Calculated properties

thortveitite-type scandium pyrogermanate (ion: H, by: interstitial, directions: 1) was studied in a learned potential (on structures that it relaxed and DFT didn't), where its ML-potential diffusion barrier for interstitial hydrogen along the most favourable path equals 0.607 eV. Within a learned potential (on structures that it relaxed and DFT didn't), cubic ScZr<sub>3</sub>N<sub>4</sub> (Pm-3m, cubic) (ion: H, by: interstitial, directions: 1) is found to have a ML-potential diffusion barrier for interstitial hydrogen along the most favourable path of 1.14 eV.